First-principles data

ordered AlSI0.5Br0.5 in Cm, monoclinic, +1.2% [010]/[100] shear strain by DSH → theoretical band gap 4.04 eV
ordered Si0.5Ge0.5 in P-4m2, tetragonal, uniaxial strain ∥ [100]: +3%, transverse dimensions constant by HSE06 → theoretical band gap 0.82 eV; vs lab value: Si0.5Ge0.5 (alloy, amorphous): optical gap 1.45 eV (film, hydrogenated a-Si,Ge:H, about 50 at.% Ge, glow discharge, Tauc plot)
MgV2I6 in C2/m, monoclinic by r2SCAN → theoretical band gap 2.08 eV
YScV2O8 in I-4, tetragonal, (001) in-plane biaxial strain of +1.5%, no out-of-plane cell relaxation by PBEsol → theoretical band gap 2.46 eV
MoVS2Se2 in P-6m2, hexagonal by r2SCAN+D3(BJ) → theoretical band gap 0.00 eV
Ba3B2Sn3O12 in P-62m, on the lattice of Ba3B2Ti3O12 by WC → theoretical band gap 3.44 eV
ordered GaSe0.5S1.5 in P1, triclinic by r2SCAN → theoretical band gap 1.35 eV
Hf2S4Br3Cl in P1 by rev-vdW-DF2 → theoretical band gap 1.58 eV
gamma-Ge3N4, at a pressure of 5 GPa by TM → theoretical band gap 2.34 eV
ordered Hg0.5Zn0.5Se0.75Te0.25 in P-4m2, tetragonal by WC → theoretical band gap 0.00 eV
CsLiGeF6 in P312, trigonal, biaxial ε∥ = +1.5%, (0001) plane by HSE06 → theoretical band gap 8.45 eV
SrGdO4 in Cm, on the lattice of SrLaO4 by r2SCAN (remark: doubtful: the cells may be in different spin or electronic states, so their differences needn't come from the stated change) → theoretical band gap 0.21 eV
KY2F7 in Cmmm, orthorhombic by HSE06 → theoretical band gap 8.68 eV
ordered InSe2.5S0.5 in P1, triclinic by M08-HX → theoretical band gap 3.72 eV
CsTaOBrCl3 in P1, triclinic by AM05 → theoretical band gap 2.63 eV
ordered AuGaS1.5Se0.5 in C2, monoclinic, using the Ag2Ga2S3Se cell parameters by HSE06 → theoretical band gap 2.08 eV
CaO2 in C2/c, monoclinic, uniaxially strained by +2% along [010] by DD-RSH-CAM → theoretical band gap 7.93 eV
CsCu4P3 in R-3m, rhombohedral by SCAN+rVV10 → theoretical band gap 0.00 eV
HfSe2 in P21/c, monoclinic by WC → theoretical band gap 0.50 eV; vs lab value: HfSe2 (CdI2 type, P-3m1): band gap 1.13 eV (indirect, optical absorption)
wolframite-type ScTaO4, uniaxially strained by -2% along [010] by PBEsol → theoretical band gap 4.11 eV
YPdSi2 in R-3m, rhombohedral, using the YPdGe2 cell parameters by vdW-DF3-opt1 → theoretical band gap 0.00 eV
LiNa2AgI4 in I-42m, tetragonal by GW (G₀W₀@PBEsol) → theoretical band gap 4.83 eV
Zr3S4Te2 in P-3m1, at 1.5 GPa by HSE06 → theoretical band gap 0.00 eV
Ga2AlP2As in P-3m1, trigonal, at a pressure of 4.5 GPa by HSE06 → theoretical band gap 0.00 eV